DFT results

DFT-PBEsol gives Pt₃Ge₄ (C2/m) a density of states within about 0.4 eV of the Fermi energy of 0.323 states/eV per atom.
DFT-PBEsol predicts that SnRh₆Ti₃Ge₂ (Immm) has a density of states within about 0.4 eV of the Fermi energy of 0.535 states/eV per atom, an arithmetic mean of the Voigt and Reuss shear moduli of 74.70 GPa, an E_Hill of 201.1 GPa, a Γ-point frequency of the computational cell's topmost phonon branch of 273.7 cm-1, a mixing energy relative to TiRh₂Sn and TiRh₂Ge in the I4/mmm structure of 3.881 meV/atom and a polycrystalline Poisson's ratio ν (Hill average) of 0.346.
HSEsol predicts that carbon substituting for nitrogen (C_N) (site 4 of 4) in Mo₇TiN₈ (P6̄m2) (3.12% C) has a density of states within about 0.4 eV of the Fermi energy of 0.341 states/eV per atom.
hybrid DFT (HSE06) predicts that a neutral vacancy on the indium sublattice (V_In) in Ga₂InTi₅ (I4/mcm) (32-atom cell) has a density of states within about 0.4 eV of the Fermi energy of 0.671 states/eV per atom.
DFT-PBEsol gives vanadium substituting for niobium (site 2 of 2) in Mo₂Nb₂CN₃ (P3m1) (12.5% V) a density of states within about 0.4 eV of the Fermi energy of 0.426 states/eV per atom.
rMS-RPBEl gives a neutral vacancy on the zinc sublattice (V_Zn) in ZnNi₂IrSc₄ (R3̄m) (32-atom cell) a density of states within about 0.4 eV of the Fermi energy of 0.613 states/eV per atom.
DFT-PBEsol predicts that neutral carbon in an interstitial position (Cᵢ) in Cu₂TiGe (P4/mmm) (32-atom cell) has a density of states within about 0.4 eV of the Fermi energy of 0.496 states/eV per atom.
OFR2 predicts that Au₆Sr₂Ge₃ (P31m) has a density of states within about 0.4 eV of the Fermi energy of 0.393 states/eV per atom.
DFT (r2SCAN) predicts that neutral argon in an interstitial position (Arᵢ) in Cu₂SiSe₃ (Imm2) (30-atom cell) has a density of states within about 0.4 eV of the Fermi energy of 0.105 states/eV per atom.
hybrid DFT (HSE06) predicts that In substituting for Ti in TiAl2 (Cmmm) (1 in 12) has a density of states within about 0.4 eV of the Fermi energy of 0.363 states/eV per atom.
DFT-PBEsol gives scandium substituting for zirconium (Sc_Zr) (8-fold site) in Zr₅Ge₄ (P6₃/mcm) (1 in 20) a density of states within about 0.4 eV of the Fermi energy of 0.572 states/eV per atom.
DFT-PBEsol gives NbTaP₂ (Pm) a density of states within about 0.4 eV of the Fermi energy of 0.496 states/eV per atom and a mixing energy relative to TaP and NbP in the Cmcm structure of -0.882 meV/atom.